Crystal  Symmetry  Case  Method  Result
monoclinic SnHfTa2Se8  C2/m  -  rVV10  density of states within about 0.4 eV of the Fermi level 0.343 states/eV per atom; shear modulus (Hill average) 22.47 GPa; Young's modulus (Hill average) 55.51 GPa; highest zone-centre vibration of the computed cell 206.1 cm⁻¹; Poisson's ratio (Hill average) 0.235
monoclinic WMo2Cr3B6  C2  at the lattice parameters of Ta3Mo2WB6  rev-vdW-DF2  density of states within about 0.4 eV of the Fermi level 0.799 states/eV per atom
monoclinic MoNbHf4C6  C2/m  -  SOGGA11  density of states within about 0.4 eV of the Fermi level 0.262 states/eV per atom
monoclinic V2TiC2  C2/m  -  rMS-RPBEl  density of states within about 0.4 eV of the Fermi level 0.427 states/eV per atom
Pt4Ge  Cmmm  -  DFT (LDA)  density of states within about 0.4 eV of the Fermi level 0.590 states/eV per atom
tetragonal NbTaSe  P4/nmm  -  r2SCAN+D3(BJ)  density of states within about 0.4 eV of the Fermi level 0.537 states/eV per atom; highest zone-centre vibration of the computed cell 252.2 cm⁻¹; energy of mixing from Ta2Se and Nb2Se in the P4/nmm structure -40.07 meV/atom
tetragonal AgCuCa10  I4/mmm  under biaxial strain of -1.2% in the (110) plane  HISS  density of states within about 0.4 eV of the Fermi level 0.773 states/eV per atom; energy relative to the unstrained cell 1.524 meV/atom; mean in-plane stress, positive in tension -0.551 GPa
orthorhombic GaInMg2Sr  Fmm2  -  DFT-PBEsol  density of states within about 0.4 eV of the Fermi level 0.487 states/eV per atom; highest zone-centre vibration of the computed cell 248.3 cm⁻¹
antiperovskite SnY3C  -  -  DFT-HSE06  density of states within about 0.4 eV of the Fermi level 0.371 states/eV per atom
rhombohedral InAgTi3Zr3  R3  -  DFT-r2SCAN  density of states within about 0.4 eV of the Fermi level 1.029 states/eV per atom; highest zone-centre vibration of the computed cell 284.9 cm⁻¹; energy of mixing from Zr6AgIn and Ti6AgIn in the Pm-3 structure 28.05 meV/atom
AgPSe  Pnma  -  DFT-HSE06  density of states within about 0.4 eV of the Fermi level 0.067 states/eV per atom
monoclinic Ga2Pt4CaSr3  C2  -  DFT-r2SCAN  density of states within about 0.4 eV of the Fermi level 0.413 states/eV per atom; highest zone-centre vibration of the computed cell 211.6 cm⁻¹; energy of mixing from Ca2Pt2Ga and Sr2Pt2Ga in the Immm structure 7.777 meV/atom
monoclinic In6Hg3Hf2La  C2/m  -  DFT-HSE06  density of states within about 0.4 eV of the Fermi level 0.333 states/eV per atom
cubic AlWSr2O6  Fm-3m  -  DFT-HSE06  density of states within about 0.4 eV of the Fermi level 0.368 states/eV per atom; highest zone-centre vibration of the computed cell 874.4 cm⁻¹
monoclinic ordered Sn0.5Ge0.5  Cm  -  SCAN+rVV10  density of states within about 0.4 eV of the Fermi level 0.056 states/eV per atom
monoclinic zirconium disilicide (ZrSi2)  P21/m  -  DFT-r2SCAN  density of states within about 0.4 eV of the Fermi level 0.268 states/eV per atom
hexagonal Si5C  P-6m2  uniaxial ε_[1-100] = -3%, ε⊥ = 0  SCAN  density of states within about 0.4 eV of the Fermi level 0.115 states/eV per atom
Y6Zn3AlGa2  Immm  -  DFT-r2SCAN  density of states within about 0.4 eV of the Fermi level 0.561 states/eV per atom; highest zone-centre vibration of the computed cell 256.5 cm⁻¹; energy of mixing from Y2ZnAl and Y2ZnGa in the Fm-3m structure -1.293 meV/atom
monoclinic SnTaSe4  P2/m  -  rVV10  density of states within about 0.4 eV of the Fermi level 0.397 states/eV per atom
tetragonal W2Mo5Nb  P-4m2  -  DFT-PBEsol  density of states within about 0.4 eV of the Fermi level 0.658 states/eV per atom; shear modulus (Hill average) 102.4 GPa; Young's modulus (Hill average) 273.0 GPa; highest zone-centre vibration of the computed cell 305.8 cm⁻¹; Poisson's ratio (Hill average) 0.333; longitudinal speed of sound in a polycrystal 5.781 km/s
tetragonal Zn2PdZr3  P4/mmm  -  DFT-r2SCAN  density of states within about 0.4 eV of the Fermi level 0.731 states/eV per atom
hcp In  P63/mmc  -  DFT-r2SCAN  density of states within about 0.4 eV of the Fermi level 0.455 states/eV per atom; highest zone-centre vibration of the computed cell 110.6 cm⁻¹
orthorhombic Th2SiGeSe2  Immm  -  DFT-HSE06  density of states within about 0.4 eV of the Fermi level 0.137 states/eV per atom; highest zone-centre vibration of the computed cell 308.9 cm⁻¹
hexagonal ZnPtZr  P-62m  -  TASK  density of states within about 0.4 eV of the Fermi level 0.555 states/eV per atom
tetragonal ZnPt4Co  P4/mmm  -  WC  density of states within about 0.4 eV of the Fermi level 0.815 states/eV per atom; spin polarisation near the Fermi level -28.61 %; largest spin moment on one atom 2.011 μB
tetragonal HgZnZr2Sc8  I4/mmm  -  DFT-PBEsol  density of states within about 0.4 eV of the Fermi level 1.350 states/eV per atom
tetragonal Sn8RhRu3  P422  under biaxial strain of +2% in the (100) plane  DFT-PBEsol  density of states within about 0.4 eV of the Fermi level 0.578 states/eV per atom; energy relative to the unstrained cell 11.31 meV/atom; mean in-plane stress, positive in tension 4.465 GPa
Zr4Te3Se  I4mm  -  r2SCAN+D3(BJ)-ATM  density of states within about 0.4 eV of the Fermi level 0.537 states/eV per atom; energy of mixing from ZrTe and ZrSe in the P4/nmm structure 16.23 meV/atom
1T-vanadium(IV) selenide  -  -  rVV10  density of states within about 0.4 eV of the Fermi level 0.713 states/eV per atom; spin polarisation near the Fermi level 27.40 %; largest spin moment on one atom 0.834 μB
WPt  P-1  -  DFT-PBEsol  density of states within about 0.4 eV of the Fermi level 0.569 states/eV per atom; shear modulus (Hill average) 76.63 GPa; Young's modulus (Hill average) 212.5 GPa; Drude plasma energy (mean over directions) 5.843 eV; resistivity times mean free path, ρλ (mean over directions) 9.015 10⁻¹⁶ Ω m²; Poisson's ratio (Hill average) 0.386
Zr4PtAg  P4/mmm  -  DFT-PBEsol  density of states within about 0.4 eV of the Fermi level 0.645 states/eV per atom
tetragonal Pt3Pd3La4Y2  I4/mmm  at the lattice parameters of Ca2La4Pd3Pt3  optB88-vdW  density of states within about 0.4 eV of the Fermi level 0.802 states/eV per atom